Crystal & Space group & System & Method & Remark & Result \\
\hline
cubic Si & Fd-3m & interstitial Be at the Frank partial of interstitial type, Burgers vector 1/3⟨111⟩, line along ⟨110⟩, fault plane (111), core structure: 5/7 ring, with every atom fourfold, one defect per 15.4 Å of line & r2SCAN meta-GGA & - & distance from Be to its nearest atom (in the bulk, charge +1) 2.29 Å; Löwdin charge of Be (in the bulk, charge +1) 1.52 e; Hirshfeld moment of Be (in the bulk, charge +1) 0.21 μB \\
cubic InP & F-43m & interstitial Be at the P core of the 30° Shockley partial, Burgers vector 1/6⟨112⟩, line along ⟨110⟩, glide plane (111), core structure: glide set, with its core atoms paired along the line, one defect per 16.7 Å of line & r2SCAN meta-GGA & - & distance from Be to its nearest atom (at the core, charge 0) 2.00 Å; Löwdin charge of Be (at the core, charge 0) 1.36 e; distance of its best site from the core's centre (charge 0) 0.6 Å; excess Voronoi volume of its best site in the clean core (charge 0) -0.6 % \\
hexagonal Ti & P63/mmc & Be on Ti's site at the I2 stacking fault on (0001) & r2SCAN meta-GGA & this method probably overstates the magnetism & distance from Be to its nearest atom (on the site nearest the fault plane) 2.817 Å; distance from Be to its nearest atom (far from the fault) 2.784 Å; relaxation volume (far from the fault) -8.4 Å³ \\
cubic AlAs & F-43m & Be on Al's site at the As core of the 30° Shockley partial, Burgers vector 1/6⟨112⟩, line along ⟨110⟩, glide plane (111), core structure: glide set, with its core atoms paired along the line, one defect per 16.1 Å of line & r2SCAN meta-GGA & - & distance from Be to its nearest atom (in the bulk, charge -1) 2.31 Å; Löwdin charge of Be (in the bulk, charge -1) 1.38 e \\